crystal; space group; case; method; remark; result; experiment
fcc nickel; -; (110) face, 14.7 Å slab; PET-OMat-S (machine-learned potential); -; specific surface energy 2.45 J/m²; Ni (Fm-3m): mean surface energy = 2.28 J/m² (crystal-vapor)
Al2Ga3InP6; P3m1; neutral P vacancy (V_P) (site 3 of 6), vs. pure elements, 36 atoms/cell; PBEsol+D3; doubtful: it includes the strain energy of another functional's geometry; formation energy E_f 3.64 eV; -